With SevenNet-l3i5 (machine-learned potential), we obtain for Al$_{4}$InP$_{3}$As$_{2}$ (Imm2, No. 44) (-2.4% isotropic strain within the (001) plane) an average volume per atom of 22.4 A^3/atom.